Compound & Space group & System & Functional & Remark & Enthalpy of formation [eV per atom] \\
\hline
Ba1 P3 Pt2 & No. 14 & - & WC & doubtful: it includes the strain energy of another functional's geometry & -0.91 \\
C4 Mo3 W1 & No. 31 & - & PET-OMAD-S (machine-learned potential) & - & -0.23 \\
As1 Cr1 Te1 & No. 29 & - & PET-OMat-S (machine-learned potential) & - & -0.14 \\
Co8 Cu1 & No. 139 & - & HSE06 & doubtful: it includes the strain energy of another functional's geometry & -0.06 \\
LaIrPtSi2 & P4/nmm & - & PBEsol & - & -1.16 \\
Al8 Mo1 Ni1 Ti2 & No. 156 & - & PET-OMat-S (machine-learned potential) & - & -0.29 \\
Al5 Co2 Rh3 & No. 10 & - & PBEsol & - & -0.89 \\
La1 Ti2 Zn9 & No. 166 & - & r2SCAN & - & -0.29 \\
Al2 Ba2 Ge2 Hg1 Zn3 & No. 5 & - & r2SCAN & - & -0.39 \\
Au6 Bi2 Ge1 & No. 164 & - & PBEsol & - & 0.02 \\
Ge1 Pt2 Sr1 & No. 194 & - & MACE-MPA-0 (machine-learned potential) & - & -0.74 \\
Mo1 Ta8 V1 & No. 8 & - & MACE-MPA-0 (machine-learned potential) & - & -0.02 \\
Ba3 Ga2 Pd2 & No. 71 & - & r2SCAN+SOC & doubtful: it includes the strain energy of another functional's geometry & -0.57 \\
S8 Se2 Ta2 W3 & No. 8 & 2D sheet, 1 ML & HSE06+D3(BJ) & doubtful: it includes the strain energy of another functional's geometry & -0.89 \\
Mo2 Re1 S8 W1 & No. 8 & 2D sheet, 1 ML & r2SCAN+D3(BJ) & - & -0.78 \\
Al6 Cu3 Mn1 & No. 156 & - & MACE-MPA-0 (machine-learned potential) & - & -0.19 \\
KMgSbBr6 & P312 & - & r2SCAN & - & -1.44 \\
Hf1 Pt1 Sr1 & No. 129 & - & r2SCAN & - & -0.80 \\
Bi2Sb4Se4Te5 & Cm & sheet, 1 layer & PET-OMAD-S+D3(BJ) (machine-learned potential) & - & -0.08 \\
Cl1 Hg2 N1 & No. 194 & - & PET-OMat-S (machine-learned potential) & - & 0.07 \\
Mg3 Pd2 Rh1 Y3 & No. 189 & - & HSE06 & doubtful: it includes the strain energy of another functional's geometry & -0.77 \\
Ba3SrNi2H8 & Amm2 & - & r2SCAN & - & -0.43 \\
Mg2HgSe3 & Cc & - & r2SCAN+SOC & doubtful: it includes the strain energy of another functional's geometry & -1.06 \\
Mo2 Nb1 Se6 & No. 8 & 2D sheet, 1 ML & r2SCAN+D3(BJ)-ATM & - & -0.75 \\